r2SCAN with HSE06 band edges run on tetragonal GeO8Zr3 (No. 121), point defect N_O, 8i site at (0.21, 0.21, 0.41) (remark: further charges may be stable) finished: full width at half maximum of the emission band at room temperature for electron capture at charge 0 = 0.71 eV